| Formula | Symmetry | System | Theory | Remark | ²⁹Si isotropic hyperfine coupling constant [MHz] | Anisotropic ²⁹Si hyperfine constant b (A∥ = a + 2b) [MHz] |
|---|---|---|---|---|---|---|
| Si | - | defect pair of substitutional Au and the C interstitial, charge -2, spin 1/2, about Cs symmetry, nucleus: Si with 1 C at 1.82 Å, 3 Si at 2.34 to 2.49 Å and 1 Au at 2.52 Å, 1.82 Å from the atom with the most spin | DD-PBE0 on HSE06 geometries | another electronic state than HSE06's; the isotropic part lacks core polarization | 12.7 | -0.33 |
| 4H-SiC | P6₃mc, #186 | Zn substituting for Si, 4H polytype, charge -1, spin 1/2, on the hexagonal site of Si, about Cs symmetry, nucleus: Si with 4 C at 1.85 to 1.89 Å, 1.85 Å from the atom with the most spin | HSE06 | the isotropic part lacks core polarization | 23.6 | 0.33 |
| α-quartz SiO₂ | - | defect pair of Mg substituting for Si and P substituting for Si, charge 0, spin 1/2, about C1 symmetry, nucleus: Si with 4 O at 1.58 to 1.64 Å, 4.02 Å from the atom with the most spin | PBEsol on HSE06 geometries | HSE06, which gave the structure, may spread the hole too far; the isotropic part lacks core polarization | 10.5 | -0.90 |
| β-Si₃N₄ | P6₃/m, #176 | Fe substituting for Si, charge -2, spin 2, about Cs symmetry, nucleus: Si with 4 N at 1.66 to 1.76 Å, 3.14 Å from the atom with the most spin, mean of 2 alike | PBEsol on HSE06 geometries | the isotropic part lacks core polarization | -4.74 | -0.46 |